Compound, Symmetry, Method, m_e* [mₑ]
CaFe4(PO4)4, P-1, r2SCAN+U, 44.00
Mn4(P4O13)(PO4)(P2O7), P-1, r2SCAN+U, 6.50
CsRb2Sb2Cl9, P-3m1, r2SCAN+rVV10, 0.78
monoclinic K2PbIn2O6, "C2/m, monoclinic", r2SCAN meta-GGA, 0.41
orthorhombic BaTe3S6, "Cmc2_1, orthorhombic", r2SCAN+rVV10, 0.58
monoclinic Rb2K3NaBr6, "C2/m, monoclinic", r2SCAN+rVV10, 0.38
monoclinic (Cl2)(AsF6), "C2/m, monoclinic", r2SCAN+rVV10, 11.00
cubic BaCaZrSnO6, "F-43m, cubic", r2SCAN meta-GGA, 0.41
monoclinic Sn2SiSe4, "P2_1/m, monoclinic", r2SCAN+rVV10, 0.32
KAs4O6I, P6/mmm, r2SCAN+rVV10, 0.66
K2HgSe2, C2/m, r2SCAN+rVV10, 0.39
triclinic Tl3GeTe3, "P-1, triclinic", r2SCAN+rVV10, 0.42
trigonal BaCr(PO4)2, "P-3, trigonal", r2SCAN+U, 2.30
triclinic Sr4Bi3F17, "P1, triclinic", r2SCAN meta-GGA, 35.00
RbTlMgF6, Imma, r2SCAN meta-GGA, 0.92
monoclinic BaLuCo4O7, "Cc, monoclinic", r2SCAN+U, 35.00
orthorhombic KEuPSe4, "Pnma, orthorhombic", r2SCAN+rVV10, 0.90
trigonal K2MoF6, "P-3m1, trigonal", r2SCAN+U, 10.00
Ce(CN2)F, Cmcm, r2SCAN meta-GGA, 33.00
orthorhombic AlCm3S6, "Cmc2_1, orthorhombic", r2SCAN meta-GGA, 2.10
ZnIn4P4S, R3m, r2SCAN+rVV10, 0.11
monoclinic NaMnInCl4, "P2_1/m, monoclinic", r2SCAN+U+rVV10, 1.20
triclinic C15H13N3O2S, "P-1, triclinic", r2SCAN+rVV10, 14.00
monoclinic Li3NdPm2Te6, "C2/m, monoclinic", r2SCAN+rVV10, 0.38